[r²SCAN+rVV10] NbMnPd2 [P4/mmm], V substituting for Nb, 1 in 8: average DOS within approximately ±0.4 eV of the Fermi level = 0.492 states/eV per atom, spin polarisation in the vicinity of the Fermi level = -60.97 %, total magnetization of the cell = 18.6 Bohr magnetons, largest single-site spin moment (m_max) = 3.626 Bohr magnetons
[PBEsol] La2FeIr4Ge3 [P-4m2], neutral Ar in an interstitial position (Ar_i), 30-atom supercell, referenced to the pure elements (remark: not the ground state): ΔEf = 6.80 eV
[TASK] Ti4NiGaN2 [P-6m2]: average DOS within approximately ±0.4 eV of the Fermi level = 0.563 states/eV per atom
[SevenNet-0 (machine-learned potential)] Ag8Cu [C2/m]: minimum optical phonon frequency ω_min at the Γ point (imaginary modes negative) = 40.67 cm-1
[OFR2] RhPt3Sb8 [R-3]: average DOS within approximately ±0.4 eV of the Fermi level = 0.385 states/eV per atom
[PBEsol] Fe2PdNi6 [C2/m], (001) surface, 14.3 Å film: magnetization M = 1.10 μ_B/atom
[r2SCAN] Rh2Pt3 [I4/mmm]: a-axis length = 2.748 angstrom, unit cell dimension c = 19.41 angstrom
[PBEsol] niobium diphosphide(110) surface [C2/m], 9.0 Å thick film: work function φ = 5.02 eV
[r²SCAN+SOC] Nb5Ru6Pd(001) surface [Immm], 6.4 Å thick film: calculated Eg = 0.00 eV
[PBEsol] TaTi3V4Si4 [I4mm] (remark: doubtful): ΔH_mix relative to TaVSi (P4/nmm) and TiVSi (P4/nmm) = -15.29 meV atom⁻¹
[r²SCAN+rVV10] Ir3Ni7(100) surface [C2/m], 12.6 Å thick film: average DOS within approximately ±0.2 eV of the Fermi level = 1.629 states/eV per atom
[PBEsol+D3] Zn2CdHgSe4 [I-42m] (remark: doubtful: it includes the strain energy of another functional's geometry): E_f = -0.44 eV atom⁻¹
[HSE06] Bi6TeO12 [R-3], S-on-O substitution (S_O) (next to 1 Te), site fraction 1/24: unit cell dimension c = 9.430 angstrom, ⟨dNN⟩ at the dopant site = 2.413 angstrom, change in average atomic volume = 3.939 %
[r2SCAN] cadmium diarsenide [Pna21], neutral missing As atom (v_As) (site 2 of 2), 24-atom supercell, Cd-rich conditions: ΔEf = 1.90 eV
[LDA+U] Ruddlesden–Popper Sr3Ti2O7 [I4/mmm], Na substituting for Sr (12-fold site), 1 in 6: total magnetization of the cell = 0.965 Bohr magnetons, largest single-site spin moment (m_max) = 0.160 Bohr magnetons
[LDA] AlB2-type vanadium diboride: average DOS within approximately ±0.4 eV of the Fermi level = 0.389 states/eV per atom
[MEAM (force field)] Pd3Ni7 [C2/m]: bulk modulus B = 187 GPa
[PBEsol] Nb2Rh(101) surface [I4/mcm], 10.0 Å thick film: work function φ = 4.35 eV
[PET-MAD-S 1.6+D3(BJ) (machine-learned potential)] CuInSnTe2Se2 [P1]: bulk modulus B = 33 GPa
[HSE06] ZrWMoN2(010) surface [Cc], 10.4 Å thick film: average DOS within approximately ±0.2 eV of the Fermi level = 0.317 states/eV per atom
[PBEsol] yavapaiite-type SrGeP2O8 [C2/m], Pb-on-Ge substitution (Pb_Ge), site fraction 1/4: substitutional energy = 2.96 eV
[PET-OMAD-S (machine-learned potential)] Sc3Rh2Ag [P4/mmm], neutral missing Ag atom (v_Ag), 24-atom supercell, referenced to the pure elements: ΔEf = 1.31 eV
[MACE-MPA-0 (machine-learned potential)] Mg3ZnGa4 [Immm]: E_f = -0.08 eV atom⁻¹
[PBEsol] La2Ni4P3 [I-4m2]: bulk modulus B = 143 GPa